DFT results

Formula  Space group  Case  Functional  Magnetization M [μB per atom]
Li2VAlO4  Pmmn  (100) surface, 6.1 Å film  r²SCAN+D3(BJ)-ATM  0.25